Simulation summary

When an In atom (bonded to 4 O; to 5 O without the defect; 2.19 Å from the defect) at an O vacancy with one H 3.8 Å away (charge -1; as H on metal; the missing O was bonded to 3 In; the metals nearest to the vacant site are In at 1.8 Å, In at 1.9 Å, In at 2.2 Å, In at 3.5 Å and In at 3.5 Å) in amorphous-phase In₂O₃ is calculated with r²SCAN (remark: not checked against measurements; a learned potential made the glass; it may ionize in a larger cell; metals trap two of the electrons, and in HSE06 such forms are almost never as stable as charge +1; without the cell's charged background, about 0.2 eV higher per unit of positive charge; with the core hole its sign may differ), the initial-state In 1s core-level binding energy shift relative to the In average in the defect-free film is 0.26 eV and the ΔEB(In 1s, initial state) with respect to the same site in the defect-free cell is -0.02 eV. We ran r²SCAN on an In atom (bonded to 4 O; to 5 O without the defect; 2.51 Å from the defect) at an O vacancy (charge +2; the missing O was bonded to 1 In and 2 Ga; nearest metals Ga at 2.4 Å, In at 2.5 Å, Ga at 2.5 Å, In at 3.1 Å and Ga at 3.6 Å) in amorphous indium gallium oxide with an atomic In:Ga ratio of 1:2 (remark: not checked against measurements; a learned potential made the glass; includes a lasting rearrangement of the glass; without the cell's charged background, about 0.2 eV higher per unit of positive charge; with the core hole its sign may differ) and found that its initial-state In 1s core-level binding energy shift relative to the In average in the defect-free film is 0.23 eV and its ΔEB(In 1s, initial state) with respect to the same site in the defect-free cell is -0.01 eV.